First-principles data

A Sb-for-Mg substitution in MgRb$_{3}$H$_{5}$ (I4/mcm, #140) (sublattice concentration 1/4) was studied in GGA-PBEsol, where its theoretical gap between filled and empty levels equals 0.443 eV.

Within TM, a Zr-for-Ta substitution in Nb$_{5}$TaAs$_{2}$P$_{4}$ (P1, #1) (sublattice concentration 1/4) is found to have a theoretical gap between filled and empty levels of 0.000 eV.